Calculated properties

CuHgSI (Pna21, no. 33) was studied in r2SCAN+rVV10 and r2SCAN, where its elastic constant (C11) equals 63.3 GPa, its elastic constant (C12) equals 35.0 GPa, its elastic constant (C13) equals 27.3 GPa, its elastic constant (C22) equals 53.2 GPa, its elastic constant (C23) equals 28.5 GPa and its elastic constant (C33) equals 69.0 GPa.

Within r2SCAN+rVV10 and r2SCAN, CuAlP2S6 (R3) is found to have an elastic constant (C15) of 2.1 GPa.

Cd3ZnSe4 (P-43m, no. 215) was studied in r2SCAN+rVV10 and r2SCAN, where its elastic constant (C11) equals 70.4 GPa, its elastic constant (C12) equals 50.7 GPa and its elastic constant (C44) equals 24.9 GPa.

Within DFT (r2SCAN), Ba2BiO4 (C2) is found to have an elastic constant (C46) of -5.3 GPa.

Within DFT (r2SCAN), ZnMo2O7 (P21, no. 4) is found to have an elastic constant (C11) of 40.2 GPa, an elastic constant (C12) of 4.5 GPa, an elastic constant (C13) of -0.6 GPa, an elastic constant (C22) of 20.4 GPa, an elastic constant (C23) of 7.7 GPa and an elastic constant (C33) of 71.8 GPa.

Within r2SCAN+rVV10 and r2SCAN, AgGaTeSe (I212121, no. 24) is found to have an elastic constant (C11) of 65.8 GPa, an elastic constant (C12) of 46.0 GPa, an elastic constant (C13) of 45.1 GPa, an elastic constant (C22) of 74.5 GPa, an elastic constant (C23) of 48.5 GPa and an elastic constant (C33) of 62.6 GPa.

Within r2SCAN+rVV10 and r2SCAN, potassium tetraselenoantimonate (R3c, no. 161) is found to have an elastic constant (C11) of 22.2 GPa, an elastic constant (C12) of 13.4 GPa, an elastic constant (C13) of 14.5 GPa, an elastic constant (C33) of 29.2 GPa, an elastic constant (C44) of 10.0 GPa and an elastic constant (C14) of 3.3 GPa.

rhombohedral sodium metaniobate (R3c, no. 161) was studied in DFT (r2SCAN), where its elastic constant (C11) equals 220 GPa, its elastic constant (C12) equals 78.9 GPa, its elastic constant (C13) equals 69.3 GPa, its elastic constant (C33) equals 200 GPa, its elastic constant (C44) equals 41.1 GPa and its elastic constant (C14) equals 21.9 GPa.

BaPbGeO4 (P212121, no. 19) was studied in DFT (r2SCAN), where its elastic constant (C11) equals 91.7 GPa, its elastic constant (C12) equals 33.4 GPa, its elastic constant (C13) equals 49.8 GPa, its elastic constant (C22) equals 58.0 GPa, its elastic constant (C23) equals 38.2 GPa and its elastic constant (C33) equals 114 GPa.

germanium(II) fluoride (P212121, no. 19) was studied in r2SCAN+rVV10 and r2SCAN, where its elastic constant (C44) equals 15.4 GPa, its elastic constant (C55) equals 8.6 GPa and its elastic constant (C66) equals 16.9 GPa.

AgCuAl2Te4 (I-4, no. 82) was studied in r2SCAN+rVV10 and r2SCAN, where its elastic constant (C11) equals 73.1 GPa, its elastic constant (C12) equals 44.0 GPa, its elastic constant (C13) equals 46.1 GPa, its elastic constant (C33) equals 72.2 GPa, its elastic constant (C44) equals 28.7 GPa and its elastic constant (C66) equals 29.1 GPa.

Mg3In2S6 (R3, no. 146) was studied in r2SCAN+rVV10 and r2SCAN, where its elastic constant (C15) equals -0.1 GPa.

Within r2SCAN+U and PBEsol+U, BaMoO3 (C2221) is found to have an elastic constant (C11) of 189 GPa, an elastic constant (C12) of 82.4 GPa, an elastic constant (C13) of 52.0 GPa, an elastic constant (C22) of 191 GPa, an elastic constant (C23) of 71.1 GPa and an elastic constant (C33) of 124 GPa.

zinc metagermanate (Amm2, no. 38) was studied in DFT (r2SCAN), where its elastic constant (C11) equals 281 GPa, its elastic constant (C12) equals 75.4 GPa, its elastic constant (C13) equals 67.5 GPa, its elastic constant (C22) equals 258 GPa, its elastic constant (C23) equals 65.4 GPa and its elastic constant (C33) equals 93.8 GPa.

wurtzite-kesterite CZSiS was studied in DFT (r2SCAN), where its elastic constant (C46) equals 0.1 GPa.

Within DFT (r2SCAN), La2AgInS5 (Cmc21, no. 36) is found to have an elastic constant (C44) of 22.2 GPa, an elastic constant (C55) of 27.2 GPa and an elastic constant (C66) of 26.7 GPa.

K2S2 (P-62m) was studied in r2SCAN+rVV10 and r2SCAN, where its elastic constant (C11) equals 38.0 GPa, its elastic constant (C12) equals 19.4 GPa, its elastic constant (C13) equals 14.6 GPa, its elastic constant (C33) equals 30.1 GPa and its elastic constant (C44) equals 13.6 GPa.

Cu2BeSnTe4 (I-4, no. 82) was studied in r2SCAN+rVV10 and r2SCAN, where its elastic constant (C11) equals 81.1 GPa, its elastic constant (C12) equals 45.0 GPa, its elastic constant (C13) equals 44.7 GPa, its elastic constant (C33) equals 80.1 GPa, its elastic constant (C44) equals 36.4 GPa and its elastic constant (C66) equals 36.5 GPa.

Within DFT (r2SCAN), TiMnRhSi (F-43m) is found to have an elastic constant (C11) of 434 GPa, an elastic constant (C12) of 143 GPa and an elastic constant (C44) of 126 GPa.

Cd2SnGeP4 (I-4, no. 82) was studied in DFT (r2SCAN), where its elastic constant (C11) equals 102 GPa, its elastic constant (C12) equals 52.1 GPa, its elastic constant (C13) equals 55.3 GPa, its elastic constant (C33) equals 95.4 GPa, its elastic constant (C44) equals 47.0 GPa and its elastic constant (C66) equals 45.2 GPa.

Within r2SCAN+rVV10 and r2SCAN, KPrSiSe4 (P21, no. 4) is found to have an elastic constant (C46) of -0.4 GPa.

Ag3SbSe2S2 (C2, no. 5) was studied in r2SCAN+rVV10 and r2SCAN, where its elastic constant (C46) equals -0.4 GPa.

Within r2SCAN and HSE06, KVP2S7 (C2, no. 5) is found to have an elastic constant (C44) of 4.5 GPa, an elastic constant (C55) of 6.2 GPa, an elastic constant (C66) of 17.4 GPa, an elastic constant (C15) of 4.1 GPa, an elastic constant (C25) of -2.4 GPa and an elastic constant (C35) of 0.4 GPa.

WMoTe3Se (P-6m2) was studied in r2SCAN+rVV10 and r2SCAN, where its elastic constant (C11) equals 149 GPa, its elastic constant (C12) equals 32.4 GPa, its elastic constant (C13) equals 11.3 GPa, its elastic constant (C33) equals 45.1 GPa and its elastic constant (C44) equals 17.6 GPa.

MgMn5O8 (I-4m2, no. 119) was studied in r2SCAN+U and HSE06, where its elastic constant (C11) equals 287 GPa, its elastic constant (C12) equals 79.1 GPa, its elastic constant (C13) equals 105 GPa, its elastic constant (C33) equals 170 GPa, its elastic constant (C44) equals 60.7 GPa and its elastic constant (C66) equals 26.4 GPa.

MgZnTe2 (Pmc21, no. 26) was studied in r2SCAN+rVV10 and r2SCAN, where its elastic constant (C44) equals 14.9 GPa, its elastic constant (C55) equals 13.7 GPa and its elastic constant (C66) equals 15.1 GPa.

CdAlSbS (R3m, no. 160) was studied in r2SCAN+rVV10 and r2SCAN, where its elastic constant (C11) equals 96.3 GPa, its elastic constant (C12) equals 39.1 GPa, its elastic constant (C13) equals 35.3 GPa, its elastic constant (C33) equals 107 GPa, its elastic constant (C44) equals 20.0 GPa and its elastic constant (C14) equals -8.4 GPa.

Bi2NiGaO6 (R3, no. 146) was studied in r2SCAN+U and HSE06, where its elastic constant (C11) equals 247 GPa, its elastic constant (C12) equals 131 GPa, its elastic constant (C13) equals 70.3 GPa, its elastic constant (C33) equals 161 GPa, its elastic constant (C44) equals 58.1 GPa and its elastic constant (C14) equals 6.9 GPa.

SrNbAsO6 (P312, no. 149) was studied in DFT (r2SCAN), where its elastic constant (C11) equals 247 GPa, its elastic constant (C12) equals 129 GPa, its elastic constant (C13) equals 56.9 GPa, its elastic constant (C33) equals 117 GPa, its elastic constant (C44) equals 41.3 GPa and its elastic constant (C15) equals 20.0 GPa.

CuBSeS (Cc, no. 9) was studied in DFT (r2SCAN), where its elastic constant (C44) equals 78.3 GPa, its elastic constant (C55) equals 77.3 GPa, its elastic constant (C66) equals 45.5 GPa, its elastic constant (C15) equals -7.2 GPa, its elastic constant (C25) equals 5.0 GPa and its elastic constant (C35) equals -2.4 GPa.

Within r2SCAN+rVV10 and r2SCAN, Ba2BiInS5 (Cmc21, no. 36) is found to have an elastic constant (C44) of 21.3 GPa, an elastic constant (C55) of 36.8 GPa and an elastic constant (C66) of 26.1 GPa.

Within DFT (r2SCAN), Ru2SeS3 (P21) is found to have an elastic constant (C11) of 399 GPa, an elastic constant (C12) of 60.2 GPa, an elastic constant (C13) of 60.8 GPa, an elastic constant (C22) of 398 GPa, an elastic constant (C23) of 60.1 GPa and an elastic constant (C33) of 397 GPa.